DFT results

compound & space group & system & functional & remark & result & experimental value \\
\hline
ordered Hf$_{0.5}$Zr$_{0.5}$O$_2$ & I4$_1$/a & (110) slab, t$_{film}$ = 7.1 Å & PBE0@PBE & - & electron affinity χ 1.08 eV & - \\
rock salt ScN & Fm-3m & - & PBE+D2 & - & DOS within ~0.2 eV of E$_F$ 0.022 states/eV per atom & - \\
CaCrO$_4$ & I4$_1$/amd & (110) slab, t$_{film}$ = 13.0 Å & r²SCAN+rVV10 & doubtful & electron affinity χ 5.27 eV & - \\
GeO2 & I41/amd & (001) surface, 11.4 Å film & DFT-PBEsol & - & work function 6.66 eV & GeO2 (rutile, P42/mnm): work function 5.5 eV \\
BiSbSTe$_2$ & R3m & freestanding sheet, 1 layer thick & PBE+D3(BJ) & - & enthalpy of formation -0.19 eV/atom & - \\
YNbO$_4$ & P2/c & Ti incorporated on the Y sublattice (Ti$_{\mathrm{Y}}$), 1/4 substitution & DFT-PBEsol & - & calculated largest energy gap near the Fermi level 3.051 eV; calculated energy gap between occupied and unoccupied states 0.051 eV & undoped YNbO4 (C2/c): optical gap 4.3 eV (luminescence excitation spectrum) \\
α-cristobalite SiO$_2$ & P4$_3$2$_1$2 & (100) slab, t$_{film}$ = 10.2 Å & DFT (LDA) & - & electron affinity χ 5.33 eV & SiO2 (amorphous): electron affinity 0.9 eV (298 K) \\
TiSn$_3$O$_8$ & P3m1 & - & DFT-PBEsol & - & enthalpy of formation -1.68 eV/atom & - \\